r²SCAN run on Ni11Fe4S16 (space group P3m1) finished: density = 5.06 g/cm³, energy above competing phases = 34 meV/atom, cohesive energy = 4.25 eV/atom, states at Fermi level = 0.28 per eV per atom
DD-r²SCANH with spin-orbit coupling run on RbOCN (space group Cm, #8) finished: excess of the least direct gap over the band gap by DD-r2SCANH = 0.09 eV